Computed values

H_i near the SiO₂/Si₀.₇₅Ge₀.₂₅(110) interface, Si₀.₇₅Ge₀.₂₅ strained to Si, 0.3 Å from interface 1 inside Si₀.₇₅Ge₀.₂₅, charge-dependent bonding: 2 Si at +1, 1 Si at -1 / HISS (remark: one site in one model; the same calculation in HSE06 missed its lab check) / (+1/-1) charge transition level above the VBM of Si₀.₇₅Ge₀.₂₅ 0.77 eV